Relaxed structures from a DFT study of Be on Ga's site at the Ga core of the 90° Shockley partial in GaSb (F-43m)

They can include metastable forms and reference structures, such as a clean host or a free molecule. Learned potentials proposed many of the starting structures, and made any amorphous part.

The defect in the dipole's cell (BeGa287Sb288, charge -1), relaxed in r2SCAN:
576
Lattice="21.2393 -21.3152 0.0118 23.7565 21.3152 -0.032 0 0 17.3492" pbc="T T T"
Sb 22.123 -18.207 0.013
Ga 24.601 -17.311 0.011
Sb 24.494 -14.654 0.008
Sb 16.975 -14.635 0.011
Ga 19.487 -13.748 0.013
Sb 11.882 -11.092 0.021
Sb 19.446 -11.085 0.01
Sb 26.924 -11.08 -0.001
Ga 21.958 -10.205 0.006
Sb 29.429 -7.569 -0.005
Sb 21.986 -7.545 0.007
Ga 24.495 -6.656 0.003
Ga 31.921 -6.708 0.016
Ga 9.305 -6.611 0.018
Ga 16.985 -6.637 0.001
Sb 31.967 -4.056 0.016
Sb 24.611 -3.995 0.002
Sb 9.218 -3.947 0.018
Ga 4.149 -3.101 0.018
Ga 19.655 -3.101 0
Ga 27.121 -3.098 -0.006
Sb 20.004 -0.455 -0.001
Ga 1.233 0.449 0.035
Sb 22.843 3.104 -0.004
Sb 38.351 3.064 0.006
Ga 17.915 4.031 -0.005
Ga 25.367 4.009 -0.003
Ga 40.848 4.02 -0.01
Sb 33.096 6.606 0.024
Sb 18.051 6.669 -0.006
Sb 25.493 6.667 -0.002
Ga 28.015 7.548 0.002
Ga 35.627 7.527 -0.005
Ga 20.529 7.554 -0.005
Sb 20.567 10.202 0
Sb 28.06 10.212 -0.001
Ga 15.605 11.035 0.02
Ga 23.051 11.104 -0.008
Ga 30.578 11.101 0.013
Sb 23.02 13.761 -0.01
Sb 30.557 13.771 -0.004
Ga 18.051 14.568 -0.016
Ga 25.512 14.656 -0.012
Sb 25.409 17.313 -0.018
Ga 20.402 18.181 -0.016
Sb 3.776 -0.446 0.097
Ga 8.614 0.433 0.077
Ga 33.07 3.912 0.07
Sb 15.582 13.674 0.066
Ga 34.466 -3.265 0.188
Ga 14.961 0.744 0.332
Sb 34.984 -0.684 0.694
Ga 12.675 0.676 1.339
Sb 37.623 -0.657 1.919
Sb 13.23 -3.85 2.001
Sb 11.881 3.164 2.011
Sb 28.198 -14.626 2.15
Sb 30.631 -11.108 2.141
Ga 33.135 -10.306 2.148
Ga 13.176 -6.538 2.094
Ga 15.858 -3.024 2.135
Sb 31.103 -0.499 2.122
Ga 26.275 0.46 2.094
Ga 42.514 0.472 2.14
Ga 7.05 4.049 2.109
Ga 14.309 4.129 2.073
Ga 9.429 7.578 2.084
Ga 24.121 18.194 2.148
Sb 18.39 -18.191 2.179
Ga 20.882 -17.293 2.182
Sb 20.755 -14.64 2.177
Ga 15.659 -13.792 2.181
Ga 23.251 -13.757 2.173
Sb 15.653 -11.103 2.172
Sb 23.205 -11.101 2.171
Ga 10.623 -10.156 2.194
Ga 18.178 -10.203 2.181
Ga 25.695 -10.206 2.171
Sb 33.117 -7.675 2.161
Sb 25.717 -7.553 2.17
Sb 10.637 -7.459 2.18
Sb 18.213 -7.53 2.187
Ga 20.742 -6.655 2.178
Ga 28.212 -6.676 2.161
Sb 5.458 -3.966 2.196
Sb 20.865 -3.992 2.183
Sb 28.303 -4.019 2.163
Ga 38.004 -3.273 2.167
Ga 30.798 -3.158 2.187
Ga 23.392 -3.093 2.168
Ga 7.967 -3.016 2.23
Sb 16.404 -0.407 2.231
Sb 23.725 -0.443 2.151
Ga 5.091 0.457 2.249
Ga 18.899 0.451 2.203
Sb 4.608 3.101 2.166
Sb 19.12 3.105 2.156
Sb 26.63 3.107 2.152
Ga 36.934 3.862 2.168
Ga 21.618 3.997 2.162
Ga 29.201 3.968 2.161
Sb 29.292 6.643 2.162
Sb 36.885 6.572 2.157
Sb 14.346 6.744 2.154
Sb 21.752 6.653 2.163
Ga 16.838 7.547 2.163
Ga 31.837 7.508 2.206
Ga 24.25 7.558 2.165
Sb 16.851 10.183 2.185
Sb 24.299 10.219 2.164
Sb 31.867 10.203 2.179
Ga 19.324 11.081 2.169
Ga 26.803 11.115 2.165
Sb 19.288 13.729 2.169
Sb 26.786 13.779 2.161
Ga 21.761 14.633 2.16
Ga 29.294 14.685 2.167
Sb 21.652 17.287 2.15
Sb 23.775 20.853 2.159
Ga 35.588 -6.822 2.274
Sb 34.286 3.01 2.292
Sb 35.561 -4.19 2.375
Sb 7.682 -0.354 2.414
Ga 33.548 0.443 2.611
Sb 12.672 -0.372 3.87
Ga 12.086 -2.964 4.227
Sb 41.229 -0.464 4.246
Ga 29.87 0.447 4.243
Ga 38.654 0.451 4.202
Ga 10.682 4.103 4.21
Sb 10.659 6.732 4.247
Sb 22.135 -18.203 4.349
Ga 24.614 -17.306 4.348
Sb 24.487 -14.657 4.342
Sb 16.972 -14.649 4.343
Ga 19.485 -13.759 4.344
Ga 26.968 -13.772 4.333
Sb 19.449 -11.098 4.343
Sb 26.912 -11.125 4.334
Ga 29.395 -10.259 4.316
Ga 14.395 -10.152 4.33
Ga 21.96 -10.215 4.34
Sb 21.991 -7.556 4.339
Sb 29.384 -7.625 4.328
Sb 14.412 -7.458 4.303
Ga 31.885 -6.858 4.33
Ga 24.494 -6.658 4.336
Sb 31.883 -4.239 4.329
Sb 24.609 -4.001 4.332
Ga 19.621 -3.081 4.348
Ga 27.114 -3.108 4.328
Sb 27.382 -0.453 4.304
Ga 1.252 0.459 4.328
Sb 15.426 3.107 4.257
Sb 22.853 3.106 4.328
Sb 38.32 3.096 4.32
Sb 8.212 3.228 4.321
Ga 17.913 3.978 4.331
Ga 25.381 4.005 4.322
Ga 40.845 4.006 4.308
Sb 18.028 6.634 4.336
Sb 25.509 6.67 4.327
Ga 20.515 7.526 4.332
Ga 35.628 7.512 4.336
Ga 13.135 7.588 4.324
Ga 28.032 7.562 4.326
Sb 13.119 10.213 4.338
Sb 20.556 10.18 4.332
Sb 28.085 10.236 4.327
Ga 23.04 11.089 4.334
Ga 30.608 11.147 4.337
Sb 23.009 13.747 4.33
Sb 30.621 13.836 4.329
Ga 18.052 14.592 4.347
Ga 25.499 14.641 4.326
Sb 25.387 17.297 4.319
Ga 20.409 18.198 4.314
Sb 11.882 -11.102 4.355
Ga 16.959 -6.596 4.352
Ga 9.389 -6.493 4.358
Sb 39.217 -4.074 4.362
Sb 17.045 -3.924 4.358
Sb 9.417 -3.783 4.36
Ga 4.116 -3.115 4.351
Sb 3.76 -0.456 4.351
Sb 19.987 -0.436 4.422
Ga 15.158 0.438 4.391
Ga 22.535 0.455 4.359
Sb 30.43 3.064 4.359
Sb 33.09 6.595 4.406
Ga 15.619 11.023 4.363
Sb 15.603 13.652 4.406
Ga 34.292 -3.292 4.541
Ga 33.053 3.899 4.467
Ga 8.796 0.661 4.691
Sb 33.802 -0.698 5.065
Ga 11.078 0.652 5.697
Sb 31.151 -0.673 6.262
Sb 37.665 -0.505 6.434
Ga 42.495 0.456 6.421
Sb 11.82 3.143 6.368
Ga 9.435 7.568 6.438
Sb 18.365 -18.204 6.513
Ga 20.865 -17.308 6.517
Sb 20.744 -14.651 6.517
Sb 28.193 -14.616 6.52
Ga 23.242 -13.77 6.514
Ga 15.706 -13.739 6.511
Sb 15.676 -11.068 6.495
Sb 23.194 -11.113 6.512
Sb 30.634 -11.109 6.485
Ga 33.122 -10.261 6.52
Ga 10.623 -10.163 6.524
Ga 18.198 -10.189 6.508
Ga 25.685 -10.223 6.501
Sb 25.7 -7.573 6.506
Sb 33.11 -7.633 6.53
Sb 10.635 -7.467 6.524
Sb 18.23 -7.526 6.504
Ga 20.756 -6.654 6.506
Ga 28.194 -6.714 6.5
Ga 13.172 -6.546 6.494
Sb 28.255 -4.07 6.503
Sb 5.431 -4.001 6.511
Sb 20.878 -3.997 6.502
Sb 13.219 -3.856 6.484
Ga 30.745 -3.276 6.479
Ga 37.962 -3.171 6.51
Ga 23.405 -3.098 6.503
Ga 7.927 -3.046 6.508
Sb 23.75 -0.45 6.516
Ga 26.256 0.478 6.494
Sb 4.601 3.114 6.51
Sb 19.116 3.092 6.507
Sb 26.607 3.123 6.503
Ga 14.309 3.998 6.46
Ga 21.626 3.985 6.498
Ga 29.159 4.006 6.497
Ga 37.04 3.991 6.527
Ga 7.05 4.064 6.52
Sb 14.327 6.649 6.481
Sb 21.75 6.646 6.501
Sb 29.276 6.67 6.506
Sb 36.951 6.66 6.502
Ga 16.814 7.516 6.51
Ga 24.252 7.544 6.497
Ga 31.814 7.547 6.542
Sb 16.84 10.16 6.532
Sb 24.297 10.205 6.499
Sb 31.858 10.228 6.516
Ga 19.321 11.052 6.503
Ga 26.801 11.096 6.497
Sb 19.297 13.7 6.5
Sb 26.774 13.758 6.493
Ga 21.76 14.64 6.497
Ga 29.28 14.656 6.492
Sb 21.656 17.3 6.489
Ga 24.128 18.206 6.488
Sb 23.804 20.869 6.465
Ga 35.597 -6.809 6.58
Sb 35.567 -4.177 6.648
Ga 15.814 -2.996 6.555
Sb 7.339 -0.432 6.615
Ga 4.86 0.452 6.558
Ga 18.674 0.452 6.583
Sb 34.519 3.063 6.636
Sb 16.07 -0.338 6.74
Ga 35.237 0.489 6.945
Sb 11.076 -0.406 8.207
Ga 30.134 0.449 8.544
Sb 14.446 -7.509 8.642
Ga 11.715 -2.996 8.556
Sb 27.549 -0.456 8.596
Sb 41.386 -0.467 8.627
Ga 38.903 0.436 8.554
Sb 30.468 3.092 8.636
Ga 10.697 4.083 8.563
Sb 10.65 6.71 8.608
Sb 22.126 -18.206 8.689
Ga 24.605 -17.311 8.689
Sb 24.494 -14.654 8.683
Sb 16.976 -14.635 8.685
Ga 19.487 -13.748 8.687
Ga 26.962 -13.722 8.677
Sb 11.882 -11.092 8.696
Sb 19.447 -11.085 8.683
Sb 26.924 -11.08 8.674
Ga 14.407 -10.187 8.669
Ga 21.958 -10.206 8.681
Ga 29.418 -10.215 8.655
Sb 29.429 -7.568 8.67
Sb 21.987 -7.546 8.682
Ga 24.495 -6.656 8.677
Ga 31.922 -6.711 8.694
Ga 9.304 -6.614 8.693
Ga 16.984 -6.634 8.677
Sb 31.967 -4.058 8.691
Sb 39.207 -4.104 8.654
Sb 9.215 -3.95 8.696
Sb 17.102 -3.972 8.675
Sb 24.611 -3.995 8.677
Ga 4.15 -3.1 8.694
Ga 19.655 -3.103 8.676
Ga 27.122 -3.098 8.668
Sb 20.007 -0.457 8.679
Ga 1.234 0.45 8.711
Ga 22.518 0.458 8.66
Sb 8.275 3.108 8.66
Sb 22.84 3.105 8.677
Sb 38.351 3.064 8.68
Sb 15.507 3.239 8.689
Ga 33.07 3.912 8.744
Ga 17.986 4.048 8.679
Ga 25.365 4.01 8.673
Ga 40.849 4.02 8.665
Sb 33.096 6.606 8.698
Sb 18.059 6.683 8.683
Sb 25.493 6.667 8.674
Ga 13.139 7.543 8.654
Ga 28.015 7.548 8.677
Ga 35.627 7.527 8.669
Ga 20.541 7.559 8.673
Sb 13.126 10.173 8.658
Sb 20.57 10.207 8.677
Sb 28.06 10.212 8.674
Ga 15.608 11.037 8.702
Ga 23.055 11.106 8.668
Ga 30.577 11.101 8.688
Sb 15.583 13.676 8.742
Sb 23.022 13.762 8.665
Sb 30.555 13.77 8.671
Ga 18.052 14.57 8.66
Ga 25.513 14.657 8.663
Sb 25.41 17.315 8.656
Ga 20.402 18.182 8.659
Sb 3.777 -0.445 8.777
Ga 8.603 0.43 8.757
Ga 34.466 -3.265 8.863
Ga 14.944 0.68 9.018
Sb 34.984 -0.684 9.369
Ga 12.658 0.67 10.025
Sb 37.623 -0.657 10.594
Sb 13.231 -3.848 10.683
Sb 11.884 3.161 10.706
Sb 28.196 -14.623 10.828
Ga 23.251 -13.757 10.849
Sb 15.653 -11.103 10.847
Sb 23.205 -11.101 10.845
Sb 30.631 -11.106 10.82
Ga 33.134 -10.305 10.843
Ga 25.696 -10.206 10.846
Sb 33.117 -7.675 10.842
Sb 25.717 -7.553 10.844
Ga 28.212 -6.676 10.837
Ga 13.176 -6.536 10.771
Sb 28.303 -4.019 10.837
Ga 38.004 -3.273 10.843
Ga 23.392 -3.093 10.842
Ga 15.859 -3.019 10.824
Sb 31.103 -0.499 10.797
Sb 23.725 -0.443 10.827
Ga 26.275 0.46 10.768
Ga 42.513 0.472 10.815
Sb 4.607 3.102 10.847
Sb 26.63 3.107 10.827
Ga 36.934 3.862 10.842
Ga 29.201 3.968 10.835
Ga 7.047 4.054 10.803
Sb 29.292 6.643 10.837
Sb 36.885 6.572 10.831
Sb 21.753 6.653 10.844
Ga 9.428 7.581 10.778
Ga 24.25 7.559 10.842
Sb 24.299 10.219 10.841
Ga 19.323 11.08 10.847
Ga 26.804 11.116 10.84
Sb 19.288 13.729 10.845
Sb 26.786 13.78 10.836
Ga 21.761 14.633 10.836
Ga 29.295 14.686 10.843
Sb 21.652 17.287 10.825
Ga 24.12 18.194 10.823
Sb 23.775 20.853 10.834
Sb 18.39 -18.191 10.854
Ga 20.882 -17.293 10.857
Sb 20.755 -14.64 10.852
Ga 15.659 -13.792 10.855
Ga 10.623 -10.156 10.869
Ga 18.178 -10.204 10.855
Sb 10.637 -7.459 10.856
Sb 18.213 -7.531 10.861
Ga 20.743 -6.655 10.853
Sb 5.459 -3.964 10.871
Sb 20.865 -3.993 10.859
Ga 30.798 -3.158 10.862
Ga 7.967 -3.011 10.909
Sb 16.401 -0.403 10.936
Ga 5.096 0.458 10.929
Ga 18.896 0.452 10.878
Sb 19.122 3.106 10.863
Ga 21.62 3.997 10.85
Ga 14.31 4.125 10.862
Sb 14.343 6.742 10.852
Ga 16.836 7.546 10.858
Ga 31.837 7.508 10.88
Sb 16.851 10.182 10.865
Sb 31.867 10.203 10.854
Ga 35.588 -6.822 10.952
Sb 34.286 3.01 10.966
Sb 35.561 -4.189 11.051
Sb 7.689 -0.348 11.103
Ga 33.548 0.444 11.285
Sb 12.676 -0.364 12.558
Ga 12.086 -2.953 12.906
Sb 41.228 -0.465 12.92
Ga 29.87 0.447 12.917
Ga 38.653 0.451 12.877
Ga 10.707 4.092 12.938
Sb 10.671 6.727 12.925
Sb 22.132 -18.203 13.025
Ga 24.611 -17.306 13.026
Sb 24.487 -14.657 13.018
Sb 16.972 -14.649 13.018
Ga 19.485 -13.76 13.018
Ga 26.967 -13.771 13.013
Sb 11.882 -11.103 13.03
Sb 19.449 -11.098 13.017
Sb 26.911 -11.125 13.01
Ga 29.395 -10.259 12.996
Ga 14.395 -10.152 13.005
Ga 21.959 -10.215 13.014
Sb 21.991 -7.556 13.014
Sb 29.383 -7.625 13.004
Sb 14.412 -7.459 12.978
Ga 31.884 -6.855 13.008
Ga 24.494 -6.658 13.01
Ga 16.96 -6.6 13.027
Ga 9.39 -6.492 13.033
Sb 31.882 -4.237 13.005
Sb 39.217 -4.075 13.037
Sb 24.609 -4.001 13.006
Sb 17.047 -3.929 13.037
Sb 9.418 -3.783 13.036
Ga 4.115 -3.115 13.027
Ga 19.621 -3.079 13.023
Ga 27.113 -3.108 13.002
Sb 3.761 -0.456 13.027
Sb 27.382 -0.453 12.978
Ga 1.252 0.459 13.003
Ga 22.532 0.454 13.034
Sb 22.857 3.105 13.01
Sb 30.431 3.064 13.032
Sb 38.319 3.096 12.995
Sb 8.226 3.235 13.005
Ga 17.856 3.966 13.018
Ga 25.383 4.005 12.999
Ga 40.844 4.006 12.982
Sb 18.022 6.625 13.026
Sb 25.509 6.67 13.003
Ga 20.505 7.523 13.01
Ga 35.628 7.512 13.011
Ga 28.032 7.562 13.001
Sb 13.123 10.194 13.022
Sb 20.554 10.177 13.009
Sb 28.085 10.236 13.002
Ga 15.616 11.021 13.045
Ga 23.037 11.089 13.01
Ga 30.608 11.148 13.012
Sb 23.008 13.746 13.005
Sb 30.621 13.836 13.004
Ga 18.051 14.591 13.023
Ga 25.498 14.641 13.001
Sb 25.386 17.297 12.994
Ga 20.409 18.198 12.989
Sb 19.983 -0.434 13.1
Ga 15.151 0.505 13.076
Sb 15.347 3.174 13.097
Ga 33.053 3.899 13.141
Sb 33.09 6.595 13.081
Ga 13.157 7.565 13.055
Sb 15.603 13.65 13.082
Ga 34.291 -3.291 13.216
Ga 8.824 0.674 13.379
Sb 33.802 -0.697 13.74
Ga 11.112 0.729 14.381
Sb 31.151 -0.671 14.937
Sb 11.981 3.179 15.036
Sb 37.665 -0.505 15.109
Ga 42.494 0.456 15.095
Be 14.292 4.017 15.129
Ga 9.444 7.561 15.114
Sb 23.802 20.868 15.138
Sb 18.363 -18.204 15.188
Ga 20.862 -17.308 15.192
Sb 20.743 -14.651 15.192
Sb 28.197 -14.615 15.195
Ga 23.241 -13.77 15.189
Ga 15.706 -13.739 15.185
Sb 15.676 -11.068 15.169
Sb 23.193 -11.112 15.187
Sb 30.637 -11.113 15.16
Ga 33.124 -10.262 15.195
Ga 10.623 -10.162 15.198
Ga 18.199 -10.192 15.183
Ga 25.684 -10.223 15.176
Sb 25.699 -7.572 15.181
Sb 33.11 -7.634 15.205
Sb 10.636 -7.467 15.198
Sb 18.231 -7.53 15.178
Ga 20.756 -6.654 15.181
Ga 28.193 -6.713 15.175
Ga 13.171 -6.543 15.169
Sb 28.254 -4.069 15.178
Sb 5.431 -4 15.185
Sb 20.879 -3.997 15.176
Sb 13.221 -3.854 15.157
Ga 30.744 -3.273 15.154
Ga 37.962 -3.171 15.185
Ga 23.405 -3.099 15.177
Ga 7.927 -3.044 15.181
Ga 15.814 -2.988 15.227
Sb 23.749 -0.451 15.191
Ga 4.867 0.451 15.231
Ga 26.256 0.478 15.169
Sb 4.602 3.113 15.185
Sb 19.102 3.1 15.184
Sb 26.61 3.122 15.178
Ga 21.613 3.982 15.174
Ga 29.161 4.006 15.171
Ga 37.04 3.991 15.202
Ga 7.051 4.064 15.195
Sb 14.323 6.483 15.152
Sb 21.747 6.644 15.176
Sb 29.277 6.67 15.18
Sb 36.951 6.66 15.177
Ga 16.756 7.485 15.185
Ga 24.248 7.543 15.171
Ga 31.814 7.547 15.216
Sb 16.83 10.135 15.207
Sb 24.296 10.204 15.174
Sb 31.859 10.228 15.19
Ga 19.308 11.04 15.177
Ga 26.8 11.096 15.172
Sb 19.293 13.691 15.175
Sb 26.774 13.758 15.168
Ga 21.755 14.636 15.171
Ga 29.28 14.656 15.166
Sb 21.654 17.296 15.163
Ga 24.126 18.204 15.162
Ga 35.596 -6.808 15.255
Sb 35.567 -4.176 15.323
Sb 7.349 -0.43 15.285
Ga 18.661 0.461 15.257
Sb 34.519 3.063 15.311
Sb 16.059 -0.333 15.411
Ga 35.237 0.49 15.62
Sb 11.088 -0.392 16.871
Ga 11.715 -2.984 17.224
Ga 30.134 0.45 17.219
Ga 38.903 0.436 17.229
Sb 15.42 3.295 17.195
Ga 10.727 4.065 17.178
Ga 26.963 -13.723 17.349
Ga 14.407 -10.187 17.343
Ga 29.418 -10.216 17.326
Sb 14.447 -7.51 17.315
Sb 39.207 -4.105 17.329
Sb 17.104 -3.977 17.341
Sb 27.549 -0.456 17.271
Sb 41.386 -0.467 17.301
Ga 22.516 0.457 17.333
Sb 8.296 3.11 17.322
Sb 30.469 3.093 17.311
Sb 10.664 6.697 17.278
Ga 13.161 7.518 17.272
Sb 13.13 10.153 17.323
